{"formula": "N_O in amorphous Ga-Zn oxide (Ga:Zn = 5:1)", "case": "at an O site originally bonded to Ga at 1.79 Å, Ga at 1.88 Å, Ga at 1.91 Å", "xc": "hybrid DFT (HSE06)", "remark": "a learned potential made the glass; not checked against measurements, and a related check on crystals missed; one site in one model", "reaction energy of filling the O vacancy (negative if favourable) (from ½N2, charge 0 when empty and -1 when filled, Fermi level at the conduction band minimum) [eV]": -0.30}